Simulation summary

beta-Ga₂O₃, Ti_{Ga}–Vac_{O} pair, Ga site with 6 O neighbours at a mean 2.00 Å and O site with 4 Ga neighbours at a mean 2.01 Å, magnetic moment 0 μ_B at q = +3 and 1 μ_B at q = +2 by HISS (remark: one charge is never the lowest (negative U); the pair isn't bound at some charges; such values missed their lab check) => energy released on relaxing charge state +3 from the equilibrium geometry of charge state +2 to its own 1.18 eV, SHR in charge state +3, from the geometry of charge state +2 21, effective vibrational energy ħΩ of the charge +3 state along the +3/+2 configuration coordinate 52 meV, energy released on relaxing charge state +2 from the equilibrium geometry of charge state +3 to its own 1.23 eV, SHR in charge state +2, from the geometry of charge state +3 22, effective vibrational energy ħΩ of the charge +2 state along the +3/+2 configuration coordinate 50 meV
tetragonal TiSrO₃, Pt_{Ti} defect, spin-polarized, total moment 1 μB at charge state +1 and 0 μB at charge state 0 by HISS (remark: depends on the cell's size; may include a distortion of the host itself; such values missed their lab check) => energy released on relaxing charge state +1 from the equilibrium geometry of charge state 0 to its own 0.90 eV, SHR in charge state +1, from the geometry of charge state 0 15, effective vibrational energy ħΩ of the charge +1 state along the +1/0 configuration coordinate 50 meV, energy released on relaxing charge state 0 from the equilibrium geometry of charge state +1 to its own 0.92 eV, SHR in charge state 0, from the geometry of charge state +1 15, effective vibrational energy ħΩ of the charge 0 state along the +1/0 configuration coordinate 52 meV
CuAu-I ordered In₀.₅Ga₀.₅As in No. 115, Ag_{Ga} defect, spin-polarized, total moment 1 μB at charge state -1 and 0 μB at charge state -2 by r²SCAN (remark: one charge would lose its carrier to a band; such values missed their lab check) => energy released on relaxing charge state -1 from the equilibrium geometry of charge state -2 to its own 0.07 eV, SHR in charge state -1, from the geometry of charge state -2 5.6, effective vibrational energy ħΩ of the charge -1 state along the -1/-2 configuration coordinate 11 meV, energy released on relaxing charge state -2 from the equilibrium geometry of charge state -1 to its own 0.08 eV, SHR in charge state -2, from the geometry of charge state -1 5.9, effective vibrational energy ħΩ of the charge -2 state along the -1/-2 configuration coordinate 11 meV
rutile SnO₂ in No. 136, Rh_{Sn} defect, spin-polarized, total moment 2 μB at charge state +1 and 1 μB at charge state 0 by HISS (remark: such values missed their lab check) => energy released on relaxing charge state +1 from the equilibrium geometry of charge state 0 to its own 0.70 eV, SHR in charge state +1, from the geometry of charge state 0 12, effective vibrational energy ħΩ of the charge +1 state along the +1/0 configuration coordinate 50 meV, energy released on relaxing charge state 0 from the equilibrium geometry of charge state +1 to its own 0.72 eV, SHR in charge state 0, from the geometry of charge state +1 12, effective vibrational energy ħΩ of the charge 0 state along the +1/0 configuration coordinate 51 meV
AlN, Re_{Al} defect, spin state with total moment 4 μB for defect charge 0 and 5 μB for defect charge -1, metastable form of the defect at charge 0 by HSE06 (remark: such values missed their lab check) => energy released on relaxing charge state 0 from the equilibrium geometry of charge state -1 to its own 0.88 eV, SHR in charge state 0, from the geometry of charge state -1 33, effective vibrational energy ħΩ of the charge 0 state along the 0/-1 configuration coordinate 22 meV, energy released on relaxing charge state -1 from the equilibrium geometry of charge state 0 to its own 0.92 eV, SHR in charge state -1, from the geometry of charge state 0 32, effective vibrational energy ħΩ of the charge -1 state along the 0/-1 configuration coordinate 24 meV
ordered Hf₀.₅Zr₀.₅O₂ in No. 7, Si_{Hf}–Vac_{O} pair, at an O site coordinated by 2 Hf and 1 Zr (mean distance 2.11 Å), magnetic moment 0 μB in charge state 0 and 1 μB in charge state -1, metastable configuration in charge state -1 by r²SCAN (remark: it has rearranged away from the named sites; such values missed their lab check) => energy released on relaxing charge state 0 from the equilibrium geometry of charge state -1 to its own 0.83 eV, SHR in charge state 0, from the geometry of charge state -1 20, effective vibrational energy ħΩ of the charge 0 state along the 0/-1 configuration coordinate 34 meV, effective vibrational energy ħΩ of the charge -1 state along the 0/-1 configuration coordinate 32 meV
GaAs, O_{As}–Vac_{Ga} pair, spin-polarized, total moment 2 μB at charge state 0 and 1 μB at charge state -1 by r²SCAN (remark: from an extrapolated curve; such values missed their lab check) => energy released on relaxing charge state 0 from the equilibrium geometry of charge state -1 to its own 0.06 eV, SHR in charge state 0, from the geometry of charge state -1 4.9
A-type La₂O₃, Cr_{La} defect, spin-polarized, total moment 2 μB at charge state +1 and 3 μB at charge state 0 by HSE06 (remark: such values missed their lab check) => energy released on relaxing charge state +1 from the equilibrium geometry of charge state 0 to its own 1.63 eV, SHR in charge state +1, from the geometry of charge state 0 40, effective vibrational energy ħΩ of the charge +1 state along the +1/0 configuration coordinate 38 meV, energy released on relaxing charge state 0 from the equilibrium geometry of charge state +1 to its own 1.66 eV, SHR in charge state 0, from the geometry of charge state +1 45, effective vibrational energy ħΩ of the charge 0 state along the +1/0 configuration coordinate 34 meV
α-quartz SiO₂ in No. 154, S_{O}–Zr_{Si} pair, spin state with total moment 1 μB for defect charge +3 and 0 μB for defect charge +2, metastable form of the defect at charge +2 by DD-r2SCAN (remark: it has rearranged away from the named sites; an unsure charge correction; such values missed their lab check) => energy released on relaxing charge state +3 from the equilibrium geometry of charge state +2 to its own 2.03 eV, energy released on relaxing charge state +2 from the equilibrium geometry of charge state +3 to its own 1.56 eV
theta-Al₂O₃ in No. 12, F_{O} defect, on O bonded to 3 Al at 1.79 Å on average, magnetization 1 μB per cell at charge 0 and 0 μB per cell at charge -1, not the lowest-energy form at charge -1 by HSE06 (remark: one charge is never the lowest (negative U); such values missed their lab check) => energy released on relaxing charge state 0 from the equilibrium geometry of charge state -1 to its own 1.91 eV, SHR in charge state 0, from the geometry of charge state -1 43, effective vibrational energy ħΩ of the charge 0 state along the 0/-1 configuration coordinate 39 meV, energy released on relaxing charge state -1 from the equilibrium geometry of charge state 0 to its own 1.52 eV, SHR in charge state -1, from the geometry of charge state 0 32, effective vibrational energy ħΩ of the charge -1 state along the 0/-1 configuration coordinate 41 meV
anatase TiO2 in I41/amd, Co on Ti's site, net spin 3 μB at charge +2 and 2 μB at charge +1, in a metastable form at charge +2 by HSE06 (remark: the same atoms are lower as another defect; from an extrapolated curve; such values missed their lab check) => energy released on relaxing charge state +2 from the equilibrium geometry of charge state +1 to its own 0.97 eV, SHR in charge state +2, from the geometry of charge state +1 23
bixbyite In₂O₃ in No. 206, Au_{In} defect, on In bonded to 6 O at 2.18 Å on average, magnetization 1 μB per cell at charge +1 and 0 μB per cell at charge 0, not the lowest-energy form at charge 0 by HSE06 (remark: one charge is never the lowest (negative U); such values missed their lab check) => energy released on relaxing charge state +1 from the equilibrium geometry of charge state 0 to its own 1.09 eV, SHR in charge state +1, from the geometry of charge state 0 28, effective vibrational energy ħΩ of the charge +1 state along the +1/0 configuration coordinate 35 meV, energy released on relaxing charge state 0 from the equilibrium geometry of charge state +1 to its own 1.21 eV, SHR in charge state 0, from the geometry of charge state +1 38, effective vibrational energy ħΩ of the charge 0 state along the +1/0 configuration coordinate 28 meV
C-type Y₂O₃, Zn_{Y} defect, Y sublattice position coordinated by 6 O atoms, mean separation 2.28 Å, total spin magnetization 1 μB (charge state -2), 0 μB (charge state -3) by r²SCAN (remark: it has rearranged away from the named sites; one charge is never the lowest (negative U); such values missed their lab check) => energy released on relaxing charge state -2 from the equilibrium geometry of charge state -3 to its own 1.42 eV, SHR in charge state -2, from the geometry of charge state -3 37, effective vibrational energy ħΩ of the charge -2 state along the -2/-3 configuration coordinate 34 meV, energy released on relaxing charge state -3 from the equilibrium geometry of charge state -2 to its own 1.17 eV, SHR in charge state -3, from the geometry of charge state -2 37, effective vibrational energy ħΩ of the charge -3 state along the -2/-3 configuration coordinate 27 meV
ordered Ga₀.₈₇₅Al₀.₁₂₅As in No. 216, Ti_{Ga} defect, ordered-alloy host, Wyckoff position 24g, coordinated by 4 As atoms (mean bond length 2.46 Å) by r2SCAN with HSE06 band edges (remark: unreliable, as a larger cell changes the relaxation energy greatly; this method missed its lab check on levels) => Franck–Condon shift for electron capture at charge +1 0.10 eV
ZnGaInO₄ in No. 10, Hf_{In}–Oᵢ pair, cations ordered, In site, first shell of 6 O with mean distance 2.19 Å, m_tot = 0 μB at q = +1 and 1 μB at q = 0, metastable (not lowest-energy) state at q = +1 by r²SCAN (remark: a lower electronic state was found; one charge is never the lowest (negative U); such values missed their lab check) => energy released on relaxing charge state +1 from the equilibrium geometry of charge state 0 to its own 1.87 eV, SHR in charge state +1, from the geometry of charge state 0 39, effective vibrational energy ħΩ of the charge +1 state along the +1/0 configuration coordinate 46 meV, effective vibrational energy ħΩ of the charge 0 state along the +1/0 configuration coordinate 31 meV
Si, Pt_{Si}–Fᵢ pair, spin state with total moment 1 μB for defect charge 0 and 0 μB for defect charge -1, metastable form of the defect at charge -1 by HSE06 (remark: such values missed their lab check) => energy released on relaxing charge state 0 from the equilibrium geometry of charge state -1 to its own 0.15 eV, SHR in charge state 0, from the geometry of charge state -1 8.8, effective vibrational energy ħΩ of the charge 0 state along the 0/-1 configuration coordinate 17 meV, energy released on relaxing charge state -1 from the equilibrium geometry of charge state 0 to its own 0.13 eV, SHR in charge state -1, from the geometry of charge state 0 8.3, effective vibrational energy ħΩ of the charge -1 state along the 0/-1 configuration coordinate 16 meV